According to optB88-vdW//rev-vdW-DF2, the conversion of adsorbed RuO(OH) and adsorbed hydrogen into adsorbed RuO and adsorbed H₂O on Ru(0001) (remark: the same calculation in rev-vdW-DF2 missed its lab check; the saddle is only one stage's, and another may be higher; DFT didn't follow the whole path; the saddle is mainly another motion than the bond's breaking) has an activation barrier from the separately adsorbed reactants of 1.16 eV.

At the RPBE//rev-vdW-DF2 level, the reaction HI* + Br* → HBr* + I* on Mo(110) precovered with 6.2 I per nm² (slab cell with a surface area of 1.12 nm²) (remark: only an estimate, as no saddle converged) shows an activation barrier from the separately adsorbed reactants of 1.59 eV, a reverse activation barrier from the separately adsorbed products of 1.67 eV and an energy of the transition state less that on the clean surface, both relative to the gas of 3.16 eV.